Ni<sub>2</sub>Cu<sub>4</sub>In<sub>7</sub>Sn in Pm, no. 6 / PBEsol / E<sub>form</sub>: 0.0 eV atom⁻¹
CeNF in R-3m, no. 166, strained +1.8% in shear between [1-100] and [0001] / r2SCAN (remark: doubtful) / effective mass of electrons: 6.34 m0
IGZO in R3m, no. 160, under biaxial strain of +1.5% in the (11-20) plane / PBEsol / energy relative to the unstrained structure: 3.727 meV atom⁻¹ / half-trace of the in-plane stress tensor (compression negative): 3.667 GPa
HfSi<sub>4</sub>C<sub>4</sub>Sn in Cm, no. 8 / PET-MAD-S 1.6 (machine-learned potential) / E<sub>form</sub>: 0.1 eV atom⁻¹
VSn2S2Te2Se2 in C2/m / r²SCAN+D3(BJ) / density of states within about 0.2 eV of the Fermi energy: 0.421 states/eV per atom / spin polarization near the Fermi level: 17.61 % / maximum spin magnetic moment on a single atom: 1.530 Bohr magnetons
Ce<sub>2</sub>PdPt<sub>5</sub>Al<sub>4</sub> in Cmmm, no. 65 / HSE06 (remark: doubtful) / density of states within about 0.4 eV of the Fermi energy: 0.368 states/eV per atom
VGeO<sub>4</sub> in Pmmn, no. 59 / r2SCAN / mass density: 5.436 g/cm³ / nearest-neighbor distance averaged over all atoms: 1.886 angstrom / lattice constant a: 6.237 angstrom / lattice parameter b: 6.246 angstrom / lattice parameter c: 5.884 angstrom
Pb2FeTaO6 in P4/mmm, -2.4% biaxial strain in the (110) plane / r2SCAN (remark: not the ground state) / magnetization M: 0.5 Bohr magnetons per atom
carbon dioxide in P6<sub>2</sub>22, no. 180 / evGW0@r²SCAN / calculated band gap: 10.1 eV
Sr<sub>2</sub>Au<sub>6</sub>In in Fm-3m, no. 225, under an applied pressure of 0.5 GPa / PET-MAD-S 1.6 (machine-learned potential) / volume per atom: 24 Å³ per atom
TaGeBi in P4/nmm, no. 129 / LDA (remark: doubtful: it includes the strain energy of another functional's geometry) / E<sub>form</sub>: 0.0 eV atom⁻¹
CrIn in Fd-3m, no. 227 / r²SCAN+rVV10 / density of states within about 0.2 eV of the Fermi energy: 0.464 states/eV per atom / average electron speed at the Fermi level: 6.373 10⁵ m/s / maximum spin magnetic moment on a single atom: 3.941 Bohr magnetons
Mo<sub>2</sub>ZrVSe<sub>8</sub> in Pmm2, no. 25 / r²SCAN+D3(BJ) / density of states within about 0.4 eV of the Fermi energy: 0.430 states/eV per atom / spin polarization near the Fermi level: -10.85 % / maximum spin magnetic moment on a single atom: 0.980 Bohr magnetons
SiSn in P63/mmc / GFN1-xTB (tight binding) (remark: doubtful: it relaxed to a cell whose proportions differ from the given one's by over 8%) / structural energy difference relative to the P3m1 form: -204.5 meV atom⁻¹
SbGaO<sub>2</sub>S in P4mm, no. 99 / MS1 / volume per atom: 16 Å³ per atom
Ti<sub>5</sub>Sn<sub>3</sub> in P6<sub>3</sub>/mcm, no. 193 / r2SCAN / lattice constant a: 8.046 angstrom / lattice parameter c: 5.427 angstrom / mass density: 6.499 g/cm³ / nearest-neighbor distance averaged over all atoms: 2.745 angstrom; vs experiment: a = 8.05, c = 5.45 Å (D8_8)
KMn2H7 in Cmmm / r2SCAN / calculated band gap: 0.0 eV
NiWSb<sub>2</sub> in P6<sub>3</sub>/mmc, no. 194 / HSE06 (remark: without LO-TO splitting) / highest-frequency Γ mode without LO–TO splitting: 230 cm-1
ScInAl<sub>2</sub>N<sub>4</sub> in Cmmm, no. 65, under an applied pressure of 1.5 GPa / DD-r²SCANH / calculated smallest valence-to-conduction band gap at the same k-point: 4.111 eV
TiTaNiGe<sub>5</sub> in P4/mmm, no. 123 / TM (remark: doubtful: it includes the strain energy of another functional's geometry) / E<sub>form</sub>: -0.1 eV atom⁻¹
bismuth niobate in Cmc2<sub>1</sub>, no. 36, uniaxial strain ε = -2% along [010] / PBEsol / direction-averaged hole mass m<sub>h</sub> (harmonic mean): 1.470 m0 / energy relative to the unstrained structure: 2.183 meV atom⁻¹ / uniaxial stress (tension positive): -2.228 GPa
Cu<sub>3</sub>AsSe<sub>4</sub> in P-43m, no. 215, uniaxial strain ε = -2% along [001] / PET-OMat-S (machine-learned potential) / volume per atom: 22 Å³ per atom
La<sub>3</sub>Tl<sub>4</sub>Sn<sub>2</sub> in C2/m, no. 12 / SCAN+rVV10 / density of states within about 0.2 eV of the Fermi energy: 0.301 states/eV per atom
MnGe in P6/mmm, spins alternating (0001) planes / PBEsol / volume per atom: 14 Å³ per atom
Mg<sub>2</sub>Cd<sub>2</sub>ZnSe<sub>5</sub> in R3m, no. 160 / r²SCANh / calculated band gap: 1.2 eV
V<sub>6</sub>PtAl in Pm-3, no. 200 / r2SCAN / density of states within about 0.2 eV of the Fermi energy: 1.142 states/eV per atom / Voigt–Reuss–Hill shear modulus: 101.2 GPa / E<sub>VRH</sub>: 261.1 GPa / stiffness matrix element C11: 382.6 GPa / stiffness matrix element C12: 119.6 GPa / stiffness matrix element C44: 84.85 GPa
Cs<sub>2</sub>PdTe<sub>2</sub> in Immm, no. 71 / LDA / direction-averaged hole mass m<sub>h</sub> (harmonic mean): 0.846 m0
Hf4Fe4Au2Rh2AlIn3 in Fmm2 / PBEsol (remark: doubtful) / calculated band gap: 0.0 eV
Hg<sub>3</sub>Zn<sub>5</sub>S<sub>6</sub>Se<sub>2</sub> in P3m1, no. 156, under biaxial strain of +1.6% in the (0001) plane / r2SCAN / relative change in the (0001) interplanar spacing: -1.109 %
C11b NbSi2 in I4/mmm, +6.75% shear strain between [100] and [001] / PBEsol / density of states within about 0.2 eV of the Fermi energy: 0.330 states/eV per atom / average electron speed at the Fermi level: 6.487 10⁵ m/s / energy relative to the unstrained structure: 37.97 meV atom⁻¹ / shear stress τ: 12.55 GPa
ZrSeTe in I2<sub>1</sub>2<sub>1</sub>2<sub>1</sub>, no. 24, uniaxial strain ε = -0.5% along [010] / PET-OMat-S (machine-learned potential) / volume per atom: 38 Å³ per atom
CaPt<sub>2</sub>GaSi in P4/nmm, no. 129 / MACE-MPA-0 (machine-learned potential) / Voigt–Reuss–Hill shear modulus: 15.06 GPa / E<sub>VRH</sub>: 42.98 GPa / stiffness matrix element C11: 141.0 GPa / stiffness matrix element C12: 50.70 GPa / stiffness matrix element C13: 94.75 GPa / stiffness matrix element C33: 145.5 GPa